Simulation summary

| compound | space group | method | energy of formation [eV/atom] |
|---|---|---|---|
| monoclinic K₂PuSnBr₈ | P2/m | r2SCAN+U | -1.53 |
| CaCu2GaAl | Imm2 | r2SCAN meta-GGA | -0.28 |
| monoclinic C$_{11}$H$_{16}$O$_{2}$ | P2$_{1}$ | r2SCAN+rVV10 | -0.20 |
| triclinic PdIBr$_{4}$ | P-1 | r2SCAN+rVV10 | -0.20 |
| monoclinic La$_{2}$Au$_{2}$Zn$_{3}$ | C2/m | r2SCAN meta-GGA | -0.60 |
| Tl2CuRhBr6 | Fm-3m | r2SCAN+rVV10 | -0.64 |
| orthorhombic LaAgIn$_{2}$ | Cmcm | r2SCAN meta-GGA | -0.50 |
| tetragonal VPd$_{2}$Pt$_{9}$ | P4/mmm | r2SCAN meta-GGA | -0.22 |
| triclinic ordered FrGaSe$_{0.5}$S$_{1.5}$ | P1 | r2SCAN+rVV10 | -1.20 |
| monoclinic Ba$_{2}$NpHfO$_{6}$ | C2/m | r2SCAN+U | -3.58 |
| monoclinic Ca$_{3}$Zn$_{3}$Si | C2/m | r2SCAN meta-GGA | -0.34 |
| triclinic Li₂CaMnCl₈ | P1̄ | r2SCAN+U+rVV10 | -1.73 |
| tetragonal Cr$_{3}$GaN | P-4m2 | r2SCAN meta-GGA | -0.35 |
| tetragonal SrNiCuSi$_{2}$ | I-4m2 | r2SCAN meta-GGA | -0.44 |
| Ca2Pd3Au9 | C222 | r2SCAN meta-GGA | -0.45 |
| Sc2Zr2Zn | I4/mmm | r2SCAN meta-GGA | -0.13 |